Be₃ZnLi₂B₂O₈ [P4̄, No. 81] was studied in r2SCAN meta-GGA, where its ρ_calc equals 3.54 g/cm^3, its energy relative to the most stable decomposition products equals 96 meV per atom and its cohesive energy equals 5.70 eV atom⁻¹.
AlPtNi₃Ti [I4/mmm, No. 139] was studied in r2SCAN meta-GGA, where its ρ_calc equals 9.98 g/cm^3, its energy relative to the most stable decomposition products equals 26 meV per atom, its cohesive energy equals 5.31 eV atom⁻¹ and its density of states at the Fermi level equals 0.22 per eV per atom.
Within r2SCAN meta-GGA, In₃ClF₂ [P2₁3, No. 198] is found to have a ρ_calc of 4.74 g/cm^3, an energy relative to the most stable decomposition products of 81 meV per atom and a cohesive energy of 3.20 eV atom⁻¹.
Within r2SCAN meta-GGA, W₄VB₃ [Cmcm, No. 63] is found to have a ρ_calc of 14.87 g/cm^3, an energy relative to the most stable decomposition products of 46 meV per atom, a cohesive energy of 7.31 eV atom⁻¹ and a density of states at the Fermi level of 0.42 per eV per atom.
Within r2SCAN meta-GGA, Tl2Ge2O7 [Fd-3m] is found to have a ρ_calc of 9.07 g/cm^3, an energy relative to the most stable decomposition products of -5 meV per atom and a cohesive energy of 4.24 eV atom⁻¹.
Within r2SCAN meta-GGA, LiCuMg3S4 [R3m] is found to have a ρ_calc of 3.04 g/cm^3, an energy relative to the most stable decomposition products of 26 meV per atom and a cohesive energy of 3.87 eV atom⁻¹.
Within r2SCAN meta-GGA, BaC6 [P63/mmc] is found to have a ρ_calc of 4.07 g/cm^3, an energy relative to the most stable decomposition products of -27 meV per atom, a cohesive energy of 6.96 eV atom⁻¹ and a density of states at the Fermi level of 0.21 per eV per atom.
Within r2SCAN meta-GGA, Ni₇Ta₈B₆ [P6̄, No. 174] is found to have a ρ_calc of 12.51 g/cm^3, an energy relative to the most stable decomposition products of 360 meV per atom, a cohesive energy of 6.64 eV atom⁻¹ and a density of states at the Fermi level of 0.79 per eV per atom.
Within GGA-PBEsol, Al₂ZnHg₂Ni₄ [I4/mmm, No. 139] is found to have a ρ_calc of 10.37 g/cm^3, an energy relative to the most stable decomposition products of 68 meV per atom and a density of states at the Fermi level of 0.41 per eV per atom.
D023 Al₃Hf was studied in revTPSS, where its ρ_calc equals 6.42 g/cm^3 and its density of states at the Fermi level equals 0.29 per eV per atom. Experimentally, Al3Hf (I4/mmm) has a density of 6.31 g/cm³ (X-ray).
Within r2SCAN meta-GGA, InSrTlO₄ [P2₁/m, No. 11] is found to have a ρ_calc of 8.04 g/cm^3, an energy relative to the most stable decomposition products of 6 meV per atom and a cohesive energy of 4.38 eV atom⁻¹.
Zr₃MgO [Pm3̄m, No. 221] was studied in r2SCAN meta-GGA, where its ρ_calc equals 5.70 g/cm^3, its energy relative to the most stable decomposition products equals 114 meV per atom, its cohesive energy equals 5.43 eV atom⁻¹ and its density of states at the Fermi level equals 0.79 per eV per atom.
delafossite CuGaO2 [R-3m] was studied in r2SCAN meta-GGA, where its ρ_calc equals 6.30 g/cm^3, its energy relative to the most stable decomposition products equals -12 meV per atom and its cohesive energy equals 4.61 eV atom⁻¹. When it is measured, the density is 6.034 g/cm³ (X-ray).
AlSbO₄ [I4₁md, No. 109] was studied in r2SCAN meta-GGA, where its ρ_calc equals 5.76 g/cm^3, its energy relative to the most stable decomposition products equals -110 meV per atom and its cohesive energy equals 5.23 eV atom⁻¹.
TaWC2 [P-6m2] was studied in r2SCAN meta-GGA, where its ρ_calc equals 14.77 g/cm^3, its energy relative to the most stable decomposition products equals 221 meV per atom, its cohesive energy equals 8.00 eV atom⁻¹ and its density of states at the Fermi level equals 0.43 per eV per atom.
CaB₂F₈ [P4/nnc, No. 126] was studied in r2SCAN meta-GGA, where its ρ_calc equals 2.37 g/cm^3, its energy relative to the most stable decomposition products equals 10 meV per atom and its cohesive energy equals 5.40 eV atom⁻¹.
Within r²SCAN+rVV10, Ba₅As₃Br [P6₃/mcm, No. 193] is found to have a ρ_calc of 5.31 g/cm^3, an energy relative to the most stable decomposition products of 46 meV per atom and a cohesive energy of 4.00 eV atom⁻¹.
GaTi₂N [R3̄m, No. 166] was studied in r2SCAN meta-GGA, where its ρ_calc equals 5.77 g/cm^3, its cohesive energy equals 5.52 eV atom⁻¹ and its density of states at the Fermi level equals 0.411 per eV per atom. Experiment gives GaTi2N (hexagonal, P63/mmc) a density of 5.75 g/cm³ (calculated from lattice parameters).
Within r2SCAN meta-GGA, PrIr4Ga [P6/mmm] is found to have a ρ_calc of 15.43 g/cm^3, an energy relative to the most stable decomposition products of 15 meV per atom and a density of states at the Fermi level of 0.61 per eV per atom.
RuHf₆Sb₂ [P6̄2m, No. 189] was studied in r2SCAN meta-GGA, where its ρ_calc equals 12.45 g/cm^3, its energy relative to the most stable decomposition products equals 15 meV per atom, its cohesive energy equals 6.05 eV atom⁻¹ and its density of states at the Fermi level equals 0.64 per eV per atom.
Within r2SCAN meta-GGA, Al₂Co₇Fe₁₁ [P4̄m2, No. 115] is found to have a ρ_calc of 7.84 g/cm^3, an energy relative to the most stable decomposition products of 23 meV per atom, a cohesive energy of 4.79 eV atom⁻¹ and a density of states at the Fermi level of 0.33 per eV per atom.
RuNi₂Ta₂Si [Cmcm, No. 63] was studied in r2SCAN meta-GGA, where its ρ_calc equals 12.52 g/cm^3, its energy relative to the most stable decomposition products equals 59 meV per atom, its cohesive energy equals 6.53 eV atom⁻¹ and its density of states at the Fermi level equals 0.83 per eV per atom.
ScTi14Re5OsB18 [Amm2] was studied in GGA-PBEsol, where its ρ_calc equals 8.28 g/cm^3, its energy relative to the most stable decomposition products equals 45 meV per atom and its density of states at the Fermi level equals 0.34 per eV per atom.
Within r²SCAN+rVV10, CdBaAsF [P4/nmm, No. 129] is found to have a ρ_calc of 6.21 g/cm^3, an energy relative to the most stable decomposition products of -31 meV per atom and a cohesive energy of 3.99 eV atom⁻¹.